DFT results

According to HSE06-D3(BJ)//r²SCAN+rVV10, the reaction Ru(EtCp)* + H2 → RuH* + EtCpH on a-Al2O3 (7.2 OH/nm²) bearing O-Ru(EtCp)* formed by O-H* + Ru(EtCp)(NC4H4) → O-Ru(EtCp)* + C4H4NH (A = 1.11 nm² per cell) (remark: not checked against measurements; one patch of a glass that a learned potential made; the precursor's own reaction is doubtful; the reference surface relaxed to a lower form; the slab has a lower form) has a reaction energy to the fully separated products, referenced to the separated reactants of 3.83 eV and an annealed-surface reaction energy, separated reactants to separated products of 2.91 eV. At the RPBE//r²SCAN+rVV10 level, the reaction Hf(MeCp)2Me(OMe) → Hf(MeCp)2(OMe)* + Me* (Hf(MeCp)2Me(OMe) = methoxo(methyl)bis(methylcyclopentadienyl)hafnium) on NiAl(110) (clean surface) (A = 0.92 nm² per cell) (remark: not checked against measurements) shows a ΔE_r for forming the adsorbed products from the non-interacting reactants, with the surface annealed of 1.58 eV. According to rev-vdW-DF2//r²SCAN+rVV10, the reaction Mo(cht)(CO)2* + H2 → Mo(cht)(CO)2(H2) (which leaves the surface) on amorphous HfO2 (6.7 OH·nm⁻²) following chemisorption of Mo(cht)(CO)3 as Mo(cht)(CO)2* + CO (A = 1.19 nm² per cell) (remark: not checked against measurements; one patch of a glass that a learned potential made; the precursor's own reaction is doubtful; the reference surface relaxed to a lower form; the surface rearranged as it relaxed) has an E(adsorbed products) − E(separated reactants) of 0.07 eV, a reaction energy to the fully separated products, referenced to the separated reactants of 0.91 eV and a reaction energy for desorption of the gaseous product of 0.84 eV. According to r²SCAN+rVV10, the reaction MoOCl4 → MoOCl3* + Cl* on bare Rh(111) (0.99 nm² cell) (remark: not checked against measurements; r2SCAN+rVV10's magnetism here may be an artefact) has an E(adsorbed products) − E(separated reactants) of -4.51 eV. According to r²SCAN+rVV10, the reaction hexyne → C6H10* (in which its C bonds to the surface's N; hexyne = 3-hexyne) on clean c-TaN(100), distorted (A = 1.54 nm² per cell) (remark: not checked against measurements; a structure isn't fully relaxed; the ideal slab's distortion is peculiar to this cell) has a ΔE_r for forming the adsorbed products from the non-interacting reactants, with the surface annealed of -2.33 eV. According to rev-vdW-DF2//r²SCAN+rVV10, the reaction [C4H7O]* + MoF6 → F* + [C4H7O]MoF5* at a full inhibitor layer of butanal (bound by butanal → C4H7O* + ½ H2; 5.9 per nm²) on clean Mo(110) (A = 1.54 nm² per cell) (remark: not checked against measurements; other bonds change too) has an E(adsorbed products) − E(separated reactants) of -0.34 eV. At the optB88-vdW//r²SCAN+rVV10 level, the reaction 2 C3H4F3S* → (C3H4F3S)2 at a full inhibitor layer of CF3C2H4SH (bound by CF3C2H4SH → C3H4SF3* + ½ H2; 6.1 per nm²) on clean Cu(111) (A = 1.48 nm² per cell) (remark: r2SCAN+rVV10 missed its lab check on layers' densities and losses) shows a reaction energy to the separated products of 1.83 eV. According to rev-vdW-DF2//r²SCAN+rVV10, the reaction [C6H5N]H* + HfCl4 → [C6H5N]HfCl3* + HCl at a full inhibitor layer of aniline (bound by aniline → C6H6N* + ½ H2; 3.4 per nm²) on bare WC(0001), ending in W (0.88 nm² cell) (remark: not checked against measurements; the layer has a lower form) has a reaction energy to the fully separated products, referenced to the separated reactants of 0.71 eV. At the rev-vdW-DF2//r²SCAN+rVV10 level, the reaction Hf(NMe2)4 → C8H23HfN4* + H* (by C-H scission; Hf(NMe2)4 = tetrakis(dimethylamido)hafnium) at a full inhibitor layer of butanal (bound by butanal → C4H7O* + ½ H2; 6.1 per nm²), less one molecule per cell, on clean Co(0001) (A = 1.47 nm² per cell) (remark: not checked against measurements; a product has no bond to the surface, and might desorb; the inhibitors move aside, over an unknown barrier; the reference layer relaxed to a lower form) shows an E(adsorbed products) − E(separated reactants) of 0.48 eV. At the rev-vdW-DF2//r²SCAN+rVV10 level, the reaction C2H5S* + H2 → C2H6S + H* at a full inhibitor layer of diethyl sulfide (bound by Et2S → C2H5S* + C2H5*; 2.7 per nm²) on clean W(110) (A = 1.48 nm² per cell) (remark: r2SCAN+rVV10 missed its lab check on layers' densities and losses; the reference surface relaxed to a lower form) shows a reaction energy to the fully separated products, referenced to the separated reactants of 1.72 eV. According to optB88-vdW//r²SCAN+rVV10, the reaction Ru(acac)3 → Ru(acac)2* + acac* (Ru(acac)3 = tris(acetylacetonato)ruthenium) on clean Ru(0001) (A = 1.57 nm² per cell) (remark: not checked against measurements) has an E(adsorbed products) − E(separated reactants) of -3.79 eV. According to rev-vdW-DF2//r²SCAN+rVV10, the reaction Mo(CO)3(cht·H)* + H2 → MoH(CO)3* + cht·H2 on methylated amorphous SiO2 (a model of SiOCH), with 2.8 Si-CH3 and 1.4 OH per nm², carrying the product of O-H* + Mo(cht)(CO)3 → O-Mo(CO)3(cht·H)* (1.45 nm² cell) (remark: not checked against measurements; one patch of a glass that a learned potential made; the precursor's own reaction is doubtful; the slab may have a lower form) has an E(adsorbed products) − E(separated reactants) of -0.19 eV, a reaction energy to the fully separated products, referenced to the separated reactants of 0.79 eV, an annealed-surface reaction energy, separated reactants to separated products of 0.56 eV and a reaction energy for desorption of the gaseous product of 0.98 eV.